- Hf2S2SeTe (space group P3m1): PBE+D3(BJ) DOS near E_F (about ±0.2 eV) 0.341 states/eV per atom
- Cr3RhCa6O12 (space group R-3, #148): r2SCAN highest spin magnetic moment among all atomic sites 2.820 μ_B
- VCa2N3 (space group C2/c, #15), at 6 GPa: PBEsol lowest q = 0 optical phonon frequency ν_opt (minus sign if imaginary) 77.94 cm^-1, ε_∞ (isotropic average) 7.226, polarization-averaged long-wavelength refractive index 2.688
- Sn6S5Se (space group P-3m1, #164): LDA bulk modulus B 64 GPa